Calculated properties

According to AM05, the barium strontium titanium oxide Ba2SrTi3O9 (No. 65) (ε = +2.4% along [100], all other strain components zero) has a hole conductivity effective mass (directional harmonic mean) of 1.165 m₀.
According to PET-OMat-S (machine-learned potential), the tantalum tungsten molybdenum phosphide TaWMoP3 (No. 156) has a shear modulus (VRH average) of 136.9 GPa, a Hill Young's modulus EH of 338.1 GPa, a C11 of 324.4 GPa, a C12 of 117.5 GPa, a C13 of 145.6 GPa and a C33 of 489.6 GPa.